DFT results

We ran PBEsol on PdPt3Si4 (space group No. 38) (uniaxial [010] strain of +2%) and found that its volume is 14 Å³/atom.